At the LDA level, wurtzite-structure AlN containing 8.33 at.% magnesium and 8.33 at.% hafnium relative to total cations (film orientation (0001), -2% biaxial strain, single quasi-random Al<sub>40</sub>Mg<sub>4</sub>Hf<sub>4</sub>N<sub>48</sub> supercell, lowest unconstrained path located for switching 48 formula units) (remark: not checked against measurements) shows a ferroelectric switching barrier of 95.8 meV per formula unit. At the G0W0@ωB97X-D3(BJ)//ωB97X-D3(BJ) level, gaseous Sn(CH2tBu)Cl3 (name: trichloro(neopentyl)tin) shows an IE of occupied level 1, numbered from the top with degenerate levels merged of 10.8 eV.